DFT results

1. Mg6MnGa2 in P-62m, (10-10) surface, 20.8 Å thick film: HSE06 (remark: not the ground state; doubtful: it includes the strain energy of another functional's geometry) surface energy 0.7 J/m²
2. Ti5Ga11 in P4mm, molybdenum atom occupying a titanium lattice site (site 1 of 5), doped with 20% molybdenum: r²SCAN+D3(BJ) density of states within about 0.4 eV of the Fermi level 0.408 states/eV per atom, spin polarisation near the Fermi level 6.64 %, net spin moment of the cell 0.887 μB, largest spin moment on one atom 0.902 μB
3. GdAg2 in I4/mmm, (101) surface, 13.7 Å thick film: HSE06 calculated band gap 0.0 eV
4. HfTa3V8 in P3m1, bismuth atom occupying a tantalum lattice site (next to 4 Ta and 12 V), doped with 11.1% bismuth: LDA density of states within about 0.4 eV of the Fermi level 1.180 states/eV per atom
5. AuCu6Sn5 in P-6m2, neutral copper-site vacancy (site 3 of 3), supercell of 36 atoms: optB88-vdW density of states within about 0.4 eV of the Fermi level 0.364 states/eV per atom
6. Rh5Ge2Si in Pbam, (100) surface, 10.7 Å thick film: HSE06 calculated band gap 0.0 eV
7. MgMnAu2, (110) slab, roughly 9 angstroms thick: HSE03 density of states within about 0.2 eV of the Fermi level 0.376 states/eV per atom, spin polarisation near the Fermi level -12.32 %, largest spin moment on one atom 4.560 μB
8. zircon-type LuVO4, erbium atom occupying a vanadium lattice site, 1/6 substitution: r²SCAN net spin moment of the cell 4.998 μB, largest spin moment on one atom 3.105 μB
9. Mn2AlZn in P4/mmm: PBEsol density of states within about 0.4 eV of the Fermi level 0.631 states/eV per atom, spin polarisation near the Fermi level -28.13 %, largest spin moment on one atom 2.571 μB, energy of mixing from MnAl and MnZn in the P4/mmm structure -2.589 meV/atom
10. Hg2ZnSTe2 in I-4m2, (100) surface, 10.9 Å thick film: HSEsol calculated smallest direct gap 1.199 eV
11. Ca4Au5Si3 in Cm, tin atom occupying a silicon lattice site (site 3 of 3), 1/9 substitution: PET-OMat-S (machine-learned potential) substitution energy 0.0 eV
12. In4Ga2Sb5P in C2: LDA density of states within about 0.4 eV of the Fermi level 0.554 states/eV per atom
13. IrAlO4 in I41md: PBEsol volume 10 Å³ per atom
14. Sb2SSe2 in R-3m, 2D sheet, thickness of 2 layers: HSEsol electron affinity 4.9 eV
15. Hf5Mo5Ge6 in P321: r²SCAN lattice constant a 7.724 Å, lattice constant c 5.293 Å
16. SnHg3Se4 in I-42m, (100) surface, 15.7 Å thick film: PBEsol electron affinity 4.4 eV
17. TiNb7 in I4/mmm: PBEsol density of states within about 0.4 eV of the Fermi level 1.483 states/eV per atom
18. Rh5Pd in P4/mmm, (110) surface, 7.6 Å thick film: PBEsol surface energy 2.7 J/m²
19. ordered CdS0.2Te0.8 in I-4m2: HSE06 lattice constant a 4.555 Å, lattice constant c 31.96 Å, density 5.532 g/cm³, mean distance to the nearest neighbour 2.764 Å, shortest distance between two atoms 2.618 Å
20. LuCuO3 in Pnma: PBEsol lowest optical phonon at the zone centre (negative if imaginary) 75.80 cm⁻¹
21. alpha-quartz SiO2 in P3221, Li substituting for Si, 16.7% Li: HSE06 (remark: doubtful: the cells may differ in a second way, such as a distortion that only some of them made, so their differences needn't come from the stated change) calculated widest gap near the Fermi level 3.729 eV, calculated gap between filled and empty levels 0.109 eV; vs observed: undoped SiO2 (quartz, P3121): band gap 9.0 eV (approximate)
22. Ca3Zn2Ge4 in C2/m: r²SCAN lattice constant a 11.20 Å, lattice constant b 4.221 Å, lattice constant c 8.297 Å, density 4.724 g/cm³, mean distance to the nearest neighbour 2.690 Å, β of the conventional cell 103.9 °
23. V5P3 in P63/mcm, neutral vanadium self-interstitial, 32-atom supercell, P-rich conditions: HSE06 (remark: doubtful: it includes the strain energy of another functional's geometry) formation energy 3.0 eV
24. Mg3HgSe4 in P-43m: WC calculated band gap 1.5 eV
25. K2SCl6 in Fm-3m: MS0 hole mass (harmonic mean over directions) 2.093 m_e
26. PrPd3S4 in Pm-3n: PBEsol+SOC density of states within about 0.4 eV of the Fermi level 0.843 states/eV per atom, largest spin moment on one atom 1.823 μB, largest orbital moment on one atom, in size 1.254 μB
27. Sc3O in R-3c, (10-10) surface, 4.8 Å thick film: r²SCAN density of states within about 0.2 eV of the Fermi level 1.102 states/eV per atom
28. ordered MnAsSe2.5S1.5 in P1: LDA (remark: doubtful: it includes the strain energy of another functional's geometry) formation energy -0.3 eV per atom
29. NaCaNi4In4 in P-1: r²SCAN mean distance from Ca to its 14 nearest neighbours 3.310 Å
30. Mg2FeTaO6 in R3, chlorine atom occupying an oxygen lattice site (site 1 of 2), doped with 16.7% chlorine: r²SCAN+rVV10 (remark: not the ground state) net spin moment of the cell 4 μB, largest spin moment on one atom 3.428 μB
31. MgNi2Ga in P4/mmm, (110) surface, 8.3 Å thick film: HSE06 calculated band gap 0.0 eV
32. ZrSe2I2 in C2/m, 2D sheet, thickness of 3 layers: HSE03+SOC calculated smallest direct gap 1.722 eV